Calculations on an unsupported ultrathin film of rutile-phase TiO2 (P42/mnm) consisting of 6 cation planes parallel to (101) (2×1 surface unit cell, area 50 Å², HF adsorbed on both sides, 5 on each) with r2SCAN+rVV10 (remark: not checked against measurements) yield a surface stress f along the 9.17 Å cell axis (f > 0 for tension) of -1.19 N/m, an in-plane surface stress normal to the 9.17 Å lattice vector (positive = tensile) of -0.93 N/m and a magnitude of the surface shear stress along the 9.17 Å cell edge of 0.29 N/m.